First-principles data

Compound; Case; Functional; Remark; Result
AlMe2Cl on clean Ta(110); coverage 0.81 per nm², reacted: split into AlC2H5 (on Ta), H (on Ta) and Cl (on Ta), 1 Al-Cl and 1 C-H bonds opened; vdW-DF2; "the same calculation in r2SCAN+rVV10 missed its lab check; counts from the monomer, though the vapour can be largely dimers; other products may be lower"; E_ads for reactive adsorption from the gas phase (negative if exothermic) -2.18 eV
cubic diamond (carbon); Fe_{i}, q = +1, S = 1/2, no scattering by free electrons or holes; HSE06 (partly with r²SCAN force constants) + T-matrix and Boltzmann transport; "the same calculation in r2SCAN missed its lab check on dopants that give free carriers; leaves out scattering by the defect's spin or reorientation; rough, as it's largely extrapolated to long waves; from a small supercell, whose images affect the defect strongly"; phonon thermal conductivity at 300 K and a defect density of 1 × 10²¹ cm⁻³ 112 W/mK